First-principles data

Lu2MoO6 (space group I-42m) / r2SCAN / electron–LO-phonon coupling constant α_e 5.45 / electron polaron binding energy 337 meV / valence-band Fröhlich constant 4.85 / hole polaron binding energy 296 meV / averaged LO-phonon energy E_LO 56 meV